First-principles data

Q: What does GFN1-xTB (tight binding) give for rhombohedral ordered AlP₀.₂As₀.₈ (space group R3m) (+0.5% biaxial strain parallel to (0001))?
A: The total energy per atom referenced to zero strain is 0.455 meV per atom and the direction-averaged in-plane stress σ_ip (positive for tension) is 0.660 GPa.

Task: estimate the SevenNet-l3i5 (machine-learned potential) result for orthorhombic IrCaO₃ (space group Cmcm) (+1.6% biaxial strain parallel to (001)).
Answer: total energy per atom referenced to zero strain 5.543 meV per atom and direction-averaged in-plane stress σ_ip (positive for tension) 4.656 GPa

Q: What does PET-MAD-S 1.6 (machine-learned potential) give for orthorhombic AlAg (space group Pmmn) (+1.2% biaxial strain parallel to (010))?
A: The total energy per atom referenced to zero strain is 1.950 meV per atom and the direction-averaged in-plane stress σ_ip (positive for tension) is 1.503 GPa.

Q: What does EAM (force field) give for orthorhombic ordered W₀.₅Mo₀.₅ (space group Ama2) ((010) biaxial strain, ε_∥ = +1.6%, ε_⊥ = 0)?
A: The total energy per atom referenced to zero strain is 17.05 meV per atom and the direction-averaged in-plane stress σ_ip (positive for tension) is 10.13 GPa.